Crystal & Space group & Functional & Result \\
\hline
SrTiGe2O7 & C2, #5 & r2SCAN & occupation n_3d per Ti atom 1.9; occupied Ti 3d band center relative to the valence band maximum -3.02 eV; occupation n_4s per Ge atom 0.5; occupied Ge 4s band center relative to the valence band maximum -7.06 eV; occupation n_4p per Ge atom 1.0; occupied Ge 4p band center relative to the valence band maximum -3.97 eV \\
Ba3MgPt2O9 & P6_3/mmc, #194 & r2SCAN & cell volume per atom 13.8 Å3/atom \\
SrAg5Al2 & Immm, #71 & r2SCAN & absorption cross section per particle volume (C_abs/V) for a small sphere immersed in water, 400 to 700 nm 34 μm²/μm³; absorption cross section per particle volume (C_abs/V) for a small sphere immersed in water, 700 to 1350 nm 2.8 μm²/μm³ \\
LaMgNi2 & Pnma, #62 & r2SCAN & reflectivity at 450 nm 57 %; reflectivity at 550 nm 58 %; reflectivity at 633 nm 59 %; reflectivity at 650 nm 59 % \\